Simulation summary

DFT-r2SCAN run on amorphous phase of InGaZnO₄ (3 K/ps quench), Ga atom (bonded to 5 O; 4.00 Å from the defect) at interstitial H (charge -1; as a hydroxyl; nearest metals Ga at 2.4 Å, Ga at 2.4 Å, In at 2.6 Å, In at 2.7 Å and In at 2.9 Å) (remark: not checked against measurements; a learned potential made the glass; metals trap two of the electrons, and in HSE06 such forms are almost never as stable as charge +1; without the cell's charged background, about 0.2 eV higher per unit of positive charge; with the core hole its sign may differ) finished: Ga 1s binding energy shift in the initial-state approximation, relative to the Ga mean in the pristine film = 0.00 eV, defect-induced initial-state shift in the Ga 1s binding energy of the same atom = 0.05 eV
scalar-relativistic LDA run on neutral As atom interacting with a neutral I atom in vacuum, lowest electronic state found, classical scattering by the repulsive part of the potential, by centre-of-mass energy (remark: not checked against measurements) finished: momentum transfer cross-section σ_mt at a collision energy of 100 eV = 4.98 Å², momentum transfer cross-section σ_mt at a collision energy of 300 eV = 3.10 Å², momentum transfer cross-section σ_mt at a collision energy of 1000 eV = 1.72 Å², momentum transfer cross-section σ_mt at a collision energy of 3000 eV = 0.900 Å²
HSE06-D3(BJ)//r2SCAN+rVV10 run on YF₃(010) surface, reaction Y* + 3 F* + 2 SiH4(g) → Y vacancy + YH2F(g) + 2 SiH3F(g) at a top Y atom (originally bonded to 8 F), 1.66 nm² cell (remark: r2SCAN+rVV10 missed its lab check on which materials etch) finished: net reaction energy per atom removed = 8.53 eV
HSE06-D3(BJ)//r2SCAN+rVV10 run on clean amorphous HfO₂ surface, reaction MoO2Cl2 → MoO2Cl* + Cl* (dissociative adsorption), 1.19 nm² cell (remark: one patch of a glass that a learned potential made) finished: calculated gap between the highest occupied and lowest unoccupied levels of the unreacted thin slab (surface states included) = 5.28 eV, pre-reaction HOMO level of the slab relative to E_vac = -7.80 eV, energy of the slab's lowest unoccupied state relative to the vacuum level before reaction = -2.52 eV, calculated thin-slab band gap including surface states with the products adsorbed = 3.95 eV
ωB97X-D3(BJ) run on the product complex of the gas-phase silylation Cu(P(CH3)3)Cp + SiH4 → Cu(P(CH3)3)(SiH3) + CpH, singlet finished: r_H–C (bond formed during the reaction) = 1.10 Å, Mayer bond order (MBO) of the H–C bond created during the reaction = 0.93
r2SCAN+rVV10 run on rock salt AlN with Ca on 4.17% of the cation sites and O on 4.17% of the anion sites, stress-free, one quasi-random Al46Ca2N46O2 cell finished: V per cation = 16.89 Å^3
r2SCAN+rVV10 run on GaN(101̄0) with NH₂ on every surface Ga and H on every surface N, one per atom, reaction N-H* + N-GaMe2* → (N)2GaMe* + CH4 (later ligand exchange; following N-H* + GaMe3 → N-GaMe2* + CH4; the grafted Ga is bonded to one N and one NH2 of the surface), 0.99 nm² cell finished: Bader charge of the reacting N atom at the transition state = -1.27 e, Bader charge of the reacting H atom at the transition state = 0.40 e, Bader charge of the reacting Ga atom at the transition state = 1.53 e, Bader charge of the reacting C atom at the transition state = -0.44 e
r2SCAN+rVV10 run on Rh(111) at a terrace loading of 1.0 Cl/nm², etch step *RhCl2 + *Cl → RhCl3(g) (the Rh is an adatom, and takes Cl from the terrace), 0.99 nm² cell (remark: not checked against measurements; r2SCAN+rVV10's magnetism here may be an artefact; the open-shell product is less sure) finished: energy change of reaction through to fully separated products = 5.59 eV, desorption energy of the gaseous reaction product = 5.20 eV, E_des (from the most stable adsorbed form found) = 5.27 eV
r2SCAN-D4//ωB97X-D3(BJ) run on gas-phase dissociative electron attachment e⁻ + Si(GeH3)(OMe)3 → Si(OMe)3⁻ + GeH3 (remark: not checked against measurements) finished: thermochemical threshold E_th(0 K) = 1.86 eV
DFT-r2SCAN run on beryllium-doped tetragonal HfO₂ (space group P42/nmc) with Be on 3.12% of its cation sites and compensating vacancies on 1.56% of its O sites, clamped to the polar phase's (001) plane at -2% biaxial strain, in its own lowest orientation, one quasi-random Hf31BeO63 cell (remark: not checked against measurements; the tetragonal cell is distorted, and is tetragonal only on average) finished: ε_∞ (mean) = 4.66
rev-vdW-DF2 run on Si* on Si-terminated Mo₅Si₃(110), 1.01 nm² cell (remark: at best metastable in rev-vdW-DF2; lies above a mixture of thinner and denser layers in rev-vdW-DF2) finished: work function at a coverage of 15.9 per nm² = 4.38 eV, mean Bader charge per adsorbate at 15.9 per nm² = -0.01 e
DFT-r2SCAN run on Cl at the Ta-terminated Cu(111)/B1-TaN(111) coincidence interface, one solute atom per 0.72 nm², matched at 13:9 surface cells, rotated by 13.9°, TaN strained by -2.3% and -2.3% (remark: this method missed its lab check; an idealized interface, with no sites tried inside the TaN; the partner has distorted; the conductor would break within itself first) finished: free-surface minus interface segregation energy per solute atom (Rice-Wang, negative = embrittling), with the solute on the TaN fracture surface = -5.04 eV, ΔW_sep/A, solute on the TaN fracture surface = -1.12 J m-2
r2SCAN-D4//PBE0-D3(BJ) run on gas-phase reaction Al(OMe)3 + H2S → Al(OMe)2(SH) + MeOH (remark: not checked against measurements) finished: enthalpy change of the reaction at 298 K = 20.9 kJ mol⁻¹
r2SCAN on r2SCAN+rVV10 geometries run on amorphous hydrogenated silicon carbide (a-SiC:H) containing 42 at.% hydrogen (Si₄₀C₄₄H₆₀ model), one Ne atom, at one cell's bottleneck, centred 1.71 Å from the nearest atom of the undisturbed glass, closest contact Ne to H 1.93 Å (remark: not checked against measurements; the glass is a bond-switching model) finished: E_TS − E_gas for permeation (TS: highest point of the easiest path through the glass, gas: free-gas reference state) = 0.56 eV, activation energy for diffusion, from the most stable site to the top of the easiest path through the glass = 0.55 eV
TASK run on SiO2 on Si(110), Si dangling bond (backed by three Si, a centre of the Pb family) near the interface, 1.0 Å into the Si from interface 1 (remark: one site in one model; the same calculation in HSE06 failed its lab check) finished: 0/-1 trap level above the silicon valence band edge = 0.64 eV
scalar-relativistic r2SCAN run on neutral N atom interacting with a neutral W atom in vacuum, lowest electronic state found, positive if the W end is positive finished: dipole moment μ at an interatomic distance of 0.5 Å = -1.16 D, dipole moment μ at an interatomic distance of 0.6 Å = -0.73 D, dipole moment μ at an interatomic distance of 0.7 Å = -0.05 D, dipole moment μ at an interatomic distance of 0.8 Å = 0.61 D, dipole moment μ at an interatomic distance of 0.9 Å = -2.65 D, dipole moment μ at an interatomic distance of 1 Å = -1.66 D
LAK on r2SCAN geometries run on amorphous In-Ga-Zn oxide (In:Ga:Zn = 3:1:2), Zn atom (bonded to 4 O; 2.54 Å from the defect) at interstitial H (charge +1; as a hydroxyl; nearest metals Zn at 2.5 Å, In at 2.7 Å, Ga at 2.8 Å, Ga at 3.0 Å and In at 3.1 Å) (remark: such values missed their lab check; a learned potential made the glass; the structure isn't a minimum in HSE06; the sign means little, as η is near 1) finished: ⁶⁷Zn quadrupolar coupling constant C_Q = 22.3 MHz
r2SCAN on r2SCAN+rVV10 geometries run on amorphous Ta2O5, reaction Ta-O + NH3 → Ta-NH2 + H-O of one molecule with one Ta-O bond, at one 2.02 Å bond picked as typical, with the attacked Ta bonded to 6 O, and the leaving O to 2 Ta at an angle of 167° to the bond (remark: barely checked against measurements; a learned potential made the glass; other bonds change too; probably about 0.2 eV too low, to judge by coupled cluster on molecules; the search is unsure in glasses with a metal; the attacked bond doesn't fully break; a higher saddle may lie on the way) finished: energy of the transition state with respect to the separated reactants (free molecule and glass) = 2.06 eV
DFT-r2SCAN run on Al at the Σ13 (510)[001] STGB in bcc Mo, substituting for Mo 3.5 Å from the boundary plane, one solute atom per 0.76 nm² (remark: this method missed its lab check) finished: E_seg relative to a substitutional site in bulk Mo (negative if bound) = 0.14 eV
DFT (LDA) run on Y-substituted wurtzite Al₀.₈₃Sc₀.₁₇N (2.08% cation-site substitution), stress-free, one quasi-random Al39Sc8YN48 cell (remark: the same calculation in r2SCAN+rVV10 missed its lab check) finished: thickness-extensional coupling factor squared, k_t² = 14.6 %
DFT-r2SCAN run on diamond cubic Si [Fd-3m], B on Si's site next to interstitial O, charge -1, C1 but nearly Cs symmetry, local vibrational mode: the 4th highest of 5 finished: harmonic frequency = 609 cm^-1, harmonic local-mode frequency with boron-10 substituted for the defect's boron-11 atom = 612 cm^-1
DD-PBE0 run on substitutional N at the O site in a-InGaZnO with In:Ga:Zn = 1:3:2, at an O site originally bonded to Ga at 1.82 Å, Ga at 1.88 Å, Zn at 1.94 Å (remark: a learned potential made the glass; not checked against measurements, and a related check on crystals missed; one site in one model) finished: (+/-) level's depth below the conduction band minimum = 1.66 eV, (+/-) level relative to the valence band maximum = 2.24 eV
PBE0-D3(BJ)//ωB97X-D3(BJ) run on electron-attachment-induced NH₂ loss from gas-phase IrCl(NH₂) giving IrCl⁻ (remark: not checked against measurements; a ground state's spin is unsure) finished: thermochemical threshold E_th(0 K) = 1.62 eV
ωB97M-V//ωB97X-D3(BJ) run on gas-phase dissociative electron attachment e⁻ + GeH3Ph → GeH2Ph + H⁻ (remark: not checked against measurements) finished: thermochemical threshold E_th(0 K) = 2.73 eV